Simulation summary

LDA gives the (100) surface of MgPb4Se5 (C2/m) (12.2 Å film) an electron affinity χ of 3.72 eV.
r²SCAN+rVV10 gives the (112̄0) rhombohedral ordered In₀.₅Ga₀.₅P surface (R3̄m) (thickness t = 9.9 Å) an electron affinity χ of 4.15 eV.
r²SCAN gives the (110) orthorhombic rubidium lead oxide Rb₂PbO₃ surface (Pnma) (thickness t = 7.9 Å) an electron affinity χ of 2.39 eV.
r²SCAN gives the (010) surface of CdZn2Te3 (Imm2) (13.2 Å film) an electron affinity χ of 3.58 eV.
HSE06 gives the (010) monoclinic GaAlBAs₃ surface (Cm) (thickness t = 3.8 Å) an electron affinity χ of 3.46 eV.
r²SCAN predicts that the (112̄0) rhombohedral MgCN₂ surface (R3̄m) (thickness t = 6.5 Å) has an electron affinity χ of 1.58 eV.
HSE06 gives the (110) orthorhombic ordered Cd₀.₅Zn₀.₅Te surface (Pmc2₁) (thickness t = 7.7 Å) an electron affinity χ of 3.42 eV.
GGA-PBEsol gives the (010) monoclinic Ag₂GeTe₃ surface (Cc) (thickness t = 20.0 Å) an electron affinity χ of 4.65 eV.
rev-vdW-DF2 predicts that a nanosheet of trigonal ordered In₀.₅Ga₀.₅Se (P3m1) (2 monolayers) has an electron affinity χ of 4.95 eV.
r²SCAN gives a (100) film of AgAlO2 (about 11 Å thick) an electron affinity χ of 4.53 eV.
HSE06 predicts that the (110) monoclinic strontium tin sulfide SrSnS₂ surface (P2₁/m) (thickness t = 8.8 Å) has an electron affinity χ of 2.51 eV.
TM predicts that the (001) orthorhombic silver selenide Ag₂Se surface (Pnma) (thickness t = 13.8 Å) has an electron affinity χ of 5.12 eV.
GGA-PBEsol predicts that the (010) surface of MgCdZn3Te5 (Cm) (4.4 Å film) has an electron affinity χ of 3.10 eV.
GGA-PBEsol gives the (100) orthorhombic Si₂CSn surface (Fmm2) (thickness t = 5.5 Å) an electron affinity χ of 4.61 eV.
HISS gives a (100) film of Na4InBr5 (about 14 Å thick ({310} on the underlying cubic axes), with Ag for the outermost Na) an electron affinity χ of 2.83 eV.
rVV10 predicts that a nanosheet of monoclinic hafnium telluride HfTe₅ (Cm) (2 monolayers) (remark: doubtful) has an electron affinity χ of 4.67 eV.
HSE06 predicts that the (112̄0) trigonal ScTlGeBr₆ surface (P312) (thickness t = 3.5 Å) has an electron affinity χ of 3.60 eV.
optB88-vdW gives a nanosheet of rhombohedral platinum selenide PtSe₂ (R3̄m) (1L nanosheet) an electron affinity χ of 4.45 eV.
MS-PBEl gives the (110) cubic lithium iodide LiI surface (Fm3̄m) (thickness t = 4.2 Å) an electron affinity χ of 1.73 eV. Measurements on LiI (Fm-3m) find an electron affinity of 1.4 eV.
EV93 predicts that the (11-20) surface of Al4PAsSb2 (P3m1) (6.2 Å film) has an electron affinity χ of 4.06 eV.
HSE12 gives the (010) monoclinic ordered In₀.₂₅Al₀.₇₅Sb surface (Cm) (thickness t = 11.1 Å) an electron affinity χ of 4.00 eV.
HSE06 predicts that the (010) monoclinic AgSbTe₂ surface (C2/m) (thickness t = 8.6 Å) has an electron affinity χ of 4.01 eV.
LDA gives the (112̄0) rhombohedral CsICl₆ surface (R3̄m) (thickness t = 20.0 Å) an electron affinity χ of 5.74 eV.
r²SCAN gives the (112̄0) rhombohedral Ge₄S₂SeTe surface (R3m) (thickness t = 3.9 Å) an electron affinity χ of 3.86 eV.